Simulation summary

InC in Fm$\bar{3}$m was studied in PBEsol, where its average DOS within approximately ±0.2 eV of the Fermi level equals 0.507 states/eV per atom and its Fermi-surface average of v$_F$ equals 7.950 10⁵ m/s.

Within r2SCAN, In$_3$AuSn in Cm is found to have an average DOS within approximately ±0.2 eV of the Fermi level of 0.390 states/eV per atom.

An atomically thin sheet of TiSeTe was studied in PBE, where its average DOS within approximately ±0.2 eV of the Fermi level equals 0.424 states/eV per atom.

Within r2SCAN, ScTiN$_2$ in Pmmn (+2% uniaxial strain along [010]) is found to have an average DOS within approximately ±0.2 eV of the Fermi level of 0.305 states/eV per atom.

RuCoNiGe$_6$ in P3m1 (+1.8% shear strain between [1-100] and [0001]) was studied in PBE, where its average DOS within approximately ±0.2 eV of the Fermi level equals 0.445 states/eV per atom.

Ti3Co3Ge2Si in P-62m (+0.5% biaxial strain in the (0001) plane) was studied in PBE (remark: doubtful: the average over energy may be far from the value at the Fermi level itself, and can even change the other way), where its average DOS within approximately ±0.2 eV of the Fermi level equals 0.860 states/eV per atom.

SnSi$_2$CGe$_2$ in P3m1 was studied in LDA, where its average DOS within approximately ±0.2 eV of the Fermi level equals 0.287 states/eV per atom.

ordered In$_{0.5}$Ga$_{0.5}$Se$_{0.5}$Te$_{0.5}$ in P4mm was studied in r2SCAN (remark: doubtful: the k-mesh, or the interpolation on it, may be too coarse), where its average DOS within approximately ±0.2 eV of the Fermi level equals 0.391 states/eV per atom.